Computed values

## NbSn<sub>2</sub>S<sub>6</sub>, neutral S vacancy defect (Vac<sub>S</sub>) (next to 1 Nb and 2 Sn) in a sheet, 27-atom host supercell, chemical potentials taken from the elemental phases
DFT-PBEsol results
formation energy: 1.51 eV

## LaPdMnGe<sub>2</sub> in I-4m2, neutral Pd vacancy defect (Vac<sub>Pd</sub>), supercell size: 25 atoms
PBEsol+DMFT results
largest lasting moment of a d shell in the paramagnet: 3.525 μB
largest instantaneous moment of a d shell: 3.675 μB

## Ba<sub>5</sub>SrTa<sub>2</sub>N<sub>6</sub> in Amm2
DFT-PBEsol results
volume: 22.1 Å³/atom

## SrMgAg5 in I-4m2, neutral H interstitial, 28-atom cell
DFT-r2SCAN results
largest shift of a host atom: 0.047 Å

## Nb<sub>7</sub>Rh in R-3m, neutral Nb vacancy defect (Vac<sub>Nb</sub>) (site 1 of 3), rhodium-rich, 32 atoms/cell
PET-MAD-S 1.6 (machine-learned potential) results
formation energy: 2.71 eV

## SrRh<sub>6</sub>GeAs<sub>3</sub> in P-6m2
DFT-r2SCAN results
lattice constant a: 7.227 Å
lattice constant c: 3.837 Å

## BiRhF<sub>6</sub> in R-3, Ru substituting for Rh (Ru<sub>Rh</sub>), substitution level 1/4
DFT-PBEsol results
net spin moment of the cell: 1 μB
largest spin moment on one atom: 0.695 μB

## Ni8N in Fm-3m, Co substituting for Ni (13-fold site), 1 in 32
DFT-r2SCAN results
density of states within about 0.4 eV of the Fermi level: 1.168 states/eV per atom
spin polarisation near the Fermi level: -55.10 %
net spin moment of the cell: 15.71 μB
largest spin moment on one atom: 1.874 μB

## Ag<sub>3</sub>In in Pmmn, (100)-oriented surface, slab thickness = 7.1 Å
DFT-r2SCAN results
work function: 4.41 eV

## Ti2Nb3MoSi2 in C2
EV93 results
density of states within about 0.4 eV of the Fermi level: 1.114 states/eV per atom

## GaAlNAs in P222<sub>1</sub>, neutral Ga vacancy defect (Vac<sub>Ga</sub>), supercell size: 32 atoms
DFT-r2SCAN results
density of states within about 0.4 eV of the Fermi level: 0.165 states/eV per atom

## ScSeS in P-1, (100)-oriented surface, slab thickness = 11.2 Å
DFT-HSE06 results
mean distance to the nearest neighbour: 2.444 Å
distance between the film's outermost nuclei: 9.998 Å
shortest distance between two atoms: 2.381 Å

## rutile-type iridium oxide, Re substituting for Ir (Re<sub>Ir</sub>), substitution level 1/8
DFT-PBEsol results
remark: doubtful
net spin moment of the cell: 0.336 μB

## BaGeOsO<sub>6</sub> in P312, (11-20)-oriented surface, slab thickness = 7.7 Å
MACE-MPA-0 (machine-learned potential) results
surface energy: 0.48 J/m2

## In<sub>3</sub>GaN<sub>2</sub>As<sub>2</sub> in Cmm2, neutral N vacancy defect (Vac<sub>N</sub>), 32-atom host supercell, chemical potentials taken from the elemental phases
DFT (LDA) results
remark: doubtful: it includes the strain energy of another functional's geometry
formation energy: 0.62 eV

## MnCo4Te6 in R-3
PBEsol+DMFT results
remark: not the ground state
largest lasting moment of a d shell in the paramagnet: 3.009 μB
largest instantaneous moment of a d shell: 3.256 μB